Calculated properties

* Ta5Rh (space group P4/mmm): PET-OMat-S (machine-learned potential) G_VRH 53.87 GPa, modulus of elasticity (Hill average) 148.3 GPa, elastic stiffness constant C11 251.2 GPa, elastic stiffness constant C12 194.8 GPa, elastic stiffness constant C13 160.3 GPa, elastic stiffness constant C33 265.7 GPa
* chalcopyrite CdSnSb₂: DFT-r2SCAN G_VRH 20.30 GPa, modulus of elasticity (Hill average) 52.60 GPa, elastic stiffness constant C11 60.63 GPa, elastic stiffness constant C12 33.92 GPa, elastic stiffness constant C13 34.06 GPa, elastic stiffness constant C33 60.28 GPa
* Cd₂Zn₂S₃Se (space group Pmm2, no. 25): Stillinger-Weber (force field) G_VRH 34.14 GPa, modulus of elasticity (Hill average) 88.21 GPa, νH 0.292, vL (polycrystal) 4.919 km/s, vt (polycrystal) 2.666 km/s, Debye temperature derived from elastic moduli 311.7 K
* HfSn2PtS8 (space group C2/m): PET-OMAD-S (machine-learned potential) G_VRH 24.42 GPa, modulus of elasticity (Hill average) 60.29 GPa, νH 0.234, vL (polycrystal) 3.591 km/s, vt (polycrystal) 2.115 km/s, Debye temperature derived from elastic moduli 249.1 K
* BaGaAs (space group P3m1, no. 156): DFT-PBEsol G_VRH 23.15 GPa, modulus of elasticity (Hill average) 58.83 GPa, elastic stiffness constant C11 74.45 GPa, elastic stiffness constant C12 23.60 GPa, elastic stiffness constant C13 33.15 GPa, elastic stiffness constant C33 56.76 GPa
* BaFeSO (space group P21/m): PET-OMat-S (machine-learned potential) G_VRH 29.99 GPa, modulus of elasticity (Hill average) 74.31 GPa, ω_max(Γ) of the simulation cell 600.5 cm-1, νH 0.239, vL (polycrystal) 4.280 km/s, vt (polycrystal) 2.507 km/s
* AuAlS₂ (space group R-3m, no. 166): PET-OMAD-S (machine-learned potential) G_VRH 25.98 GPa, modulus of elasticity (Hill average) 70.70 GPa, elastic stiffness constant C11 107.2 GPa, elastic stiffness constant C12 40.92 GPa, elastic stiffness constant C13 56.62 GPa, elastic stiffness constant C33 341.5 GPa
* Be₂GePbP₄ (space group I-4, no. 82): MACE-MPA-0 (machine-learned potential) G_VRH 32.83 GPa, modulus of elasticity (Hill average) 85.46 GPa, elastic stiffness constant C11 96.61 GPa, elastic stiffness constant C12 49.74 GPa, elastic stiffness constant C13 60.92 GPa, elastic stiffness constant C33 116.5 GPa
* YAu₂Ga₃ (space group P6/mmm, no. 191): PET-MAD-S 1.6 (machine-learned potential) G_VRH 18.74 GPa, modulus of elasticity (Hill average) 52.84 GPa, elastic stiffness constant C11 128.4 GPa, elastic stiffness constant C12 80.30 GPa, elastic stiffness constant C13 79.30 GPa, elastic stiffness constant C33 147.6 GPa
* Mg2HgI6 (space group C2/m): rVV10 G_VRH 7.87 GPa, modulus of elasticity (Hill average) 20.84 GPa, νH 0.324
* SnHfSiGeO₇ (space group P1, no. 1): MACE-MPA-0 (machine-learned potential) G_VRH 53.91 GPa, modulus of elasticity (Hill average) 138.0 GPa, ω_max(Γ) of the simulation cell 897.1 cm-1, νH 0.280, vL (polycrystal) 5.578 km/s, vt (polycrystal) 3.084 km/s
* LiCaP (space group P4/nmm): DFT-PBEsol G_VRH 40.28 GPa, modulus of elasticity (Hill average) 96.31 GPa, elastic stiffness constant C11 120.3 GPa, elastic stiffness constant C12 16.78 GPa, elastic stiffness constant C13 34.44 GPa